DFT results

* a-InGaZnO4 obtained at a quenching rate of 3 K ps⁻¹, Zn atom (bonded to 4 O; 3.24 Å from the defect) at an O vacancy (charge +2; the missing O was bonded to 2 In, 1 Ga and 1 Zn; nearest metals In at 2.3 Å, Zn at 2.4 Å, In at 2.4 Å, Ga at 2.7 Å and Zn at 3.2 Å): LAK on r2SCAN geometries (remark: such values missed their lab check; a learned potential made the glass) ⁶⁷Zn quadrupole coupling constant (C_Q) 14.9 MHz